First-principles data

r²SCAN run on SrCaSO (I41md) finished: conduction-band effective mass = 0.49 mₑ
HSE06 run on monoclinic SrPt4P6 (C2/c, #15) finished: calculated max. energy gap near E_F = 0.805 eV, calculated gap between the highest occupied and lowest unoccupied levels = 0.805 eV
r²SCAN run on monoclinic ordered Cs2.5K0.5H2F (C2/m, #12) finished: enthalpy of formation = -1.12 eV/atom
r2SCAN0 run on rhombohedral Sn2BiSbSe6 (R3, #146) finished: calculated band gap = 1.11 eV